First-principles data

| Formula | Space group | Method | ρλ along the worst axis [×10⁻¹⁶ Ω m²] |
|---|---|---|---|
| monoclinic SrAu6Ga2 | C2/m | r2SCAN | 19.4 |